[transition-state theory on ωB97M-V//r²SCAN+rVV10] amorphous SiO2 with 4.1 OH/nm², reaction O-[C2H6ClSi]* + Hf(NMe2)4 → O-Hf(NMe2)3* + [C2H6ClSi]NMe2 (Hf(NMe2)4 = tetrakis(dimethylamido)hafnium) at a full inhibitor layer of dichlorodimethylsilane (bound by SiMe2Cl2 + H* → SiC2H6Cl* + HCl; 2.8 per nm²), less one molecule per cell,, 1.45 nm² surface unit cell, gas-phase pressure of 10 Pa (remark: not checked against measurements; from a constrained structure, not a true saddle; one patch of a glass that a learned potential made; the slab has a lower form; the true top may be higher; with estimated vibrations): log10 of the net rate per site in s⁻¹, ignoring competing reactions (150 °C) = -3.8, log10 of the net rate per site in s⁻¹, ignoring competing reactions (250 °C) = -4.1, log10 of the net rate per site in s⁻¹, ignoring competing reactions (350 °C) = -4.3
[transition-state theory on rev-vdW-DF2//r²SCAN+rVV10] amorphous Al2O3 with 7.2 OH/nm², reaction [C4H7O2]* + Mo(CO)6 → [C4H7O2]Mo(CO)5* + CO at a full inhibitor layer of butanoic acid (bound by nPrCOOH + OH* → C4H7O2* + H2O; 4.5 per nm²), less one molecule per cell,, 1.11 nm² surface unit cell, gas-phase pressure of 10 Pa (remark: not checked against measurements; an unconfirmed saddle; one patch of a glass that a learned potential made; the reference layer relaxed to a lower form; the slab has a lower form; with estimated vibrations): log10 of the net rate per site in s⁻¹, ignoring competing reactions (150 °C) = -13.6, log10 of the net rate per site in s⁻¹, ignoring competing reactions (250 °C) = -11.2, log10 of the net rate per site in s⁻¹, ignoring competing reactions (350 °C) = -9.6
[transition-state theory on r²SCAN+rVV10] bare Ru(0001), reaction Ru(EtCp)2 → C14H17Ru* + H* (by C-H scission; Ru(EtCp)2 = bis(ethylcyclopentadienyl)ruthenium) at a full inhibitor layer of trichloro(propyl)silane (bound by Si(nPr)Cl3 → SiC3H7Cl* + 2 Cl*; 1.3 per nm²), 1.57 nm² cell, gas at 10 Pa (remark: not checked against measurements; from a constrained structure, not a true saddle; the inhibitors move aside, over an unknown barrier; with estimated vibrations): log10 of the net rate per site in s⁻¹, ignoring competing reactions (150 °C) = 3.4, log10 of the net rate per site in s⁻¹, ignoring competing reactions (250 °C) = 4.1, log10 of the net rate per site in s⁻¹, ignoring competing reactions (350 °C) = 4.1
[transition-state theory on HSE06-D3(BJ)//r²SCAN+rVV10] amorphous Si3N4 with F and NH surface densities of 4.3 and 4.3 nm⁻², respectively, reaction F* + Hf(NMe2)4 → NMe2* + HfF(NMe2)3 (Hf(NMe2)4 = tetrakis(dimethylamido)hafnium), 1.16 nm² surface unit cell, gas-phase pressure of 10 Pa (remark: r2SCAN+rVV10 missed its lab check on sticking probabilities; its edge-sharing tetrahedra may be unusually reactive; one patch of a glass that a learned potential made; the slab has a lower form; with estimated vibrations): log10 of the net rate per site in s⁻¹, ignoring competing reactions (150 °C) = -1.3, log10 of the net rate per site in s⁻¹, ignoring competing reactions (250 °C) = -2.1, log10 of the net rate per site in s⁻¹, ignoring competing reactions (350 °C) = -2.6, log10 of the net rate per site in s⁻¹, ignoring competing reactions (450 °C) = -3.0
[transition-state theory on r²SCAN+rVV10] bare Cu(111) surface, reaction Hf(NMe2)4 → Hf(NMe2)3* + NMe2* (Hf(NMe2)4 = tetrakis(dimethylamido)hafnium) at a full inhibitor layer of butyl(dimethylamino)dimethylsilane (bound by SiMe2(nBu)(NMe2) → SiC8H20N* + ½ H2; 1.3 per nm²), 1.48 nm² surface unit cell, gas-phase pressure of 10 Pa (remark: not checked against measurements; an unconfirmed saddle; the inhibitors move aside, over an unknown barrier; the product can fall back, so it assumes a further step that takes 1 s; with estimated vibrations): log10 of the net rate per site in s⁻¹, ignoring competing reactions (150 °C) = -22.1, log10 of the net rate per site in s⁻¹, ignoring competing reactions (250 °C) = -21.4, log10 of the net rate per site in s⁻¹, ignoring competing reactions (350 °C) = -20.9
[transition-state theory on ωB97M-V//r²SCAN+rVV10] amorphous HfO2 with 6.7 OH/nm², reaction Si(nBu)(OH)3 → Si(nBu)(OH)2* + OH* (Si(nBu)(OH)3 = butyltrihydroxysilane), 1.19 nm² surface unit cell, gas-phase pressure of 10 Pa (remark: r2SCAN+rVV10 missed its lab check on sticking probabilities; one patch of a glass that a learned potential made; other bonds change too; the product can fall back, so it assumes a further step that takes 1 s; with estimated vibrations): log10 of the net rate per site in s⁻¹, ignoring competing reactions (150 °C) = -8.7, log10 of the net rate per site in s⁻¹, ignoring competing reactions (250 °C) = -7.1, log10 of the net rate per site in s⁻¹, ignoring competing reactions (350 °C) = -7.0, log10 of the net rate per site in s⁻¹, ignoring competing reactions (450 °C) = -8.3
[transition-state theory on optB88-vdW//r²SCAN+rVV10] bare W(110) surface, reaction Hf(MeCp)2Me(OMe) → Hf(MeCp)2(OMe)* + Me* (Hf(MeCp)2Me(OMe) = methoxo(methyl)bis(methylcyclopentadienyl)hafnium) at a full inhibitor layer of trimethoxy(propyl)silane (bound by Si(nPr)(OMe)3 → SiC5H13O2* + CH2O* + ½ H2; 2.0 per nm²), 1.48 nm² surface unit cell, gas-phase pressure of 10 Pa (remark: not checked against measurements; a product has no bond to the surface, and might desorb; an unconfirmed saddle; the inhibitors move aside, over an unknown barrier; the product can fall back, so it assumes a further step that takes 1 s; with estimated vibrations): log10 of the net rate per site in s⁻¹, ignoring competing reactions (150 °C) = -13.5, log10 of the net rate per site in s⁻¹, ignoring competing reactions (250 °C) = -12.3, log10 of the net rate per site in s⁻¹, ignoring competing reactions (350 °C) = -13.0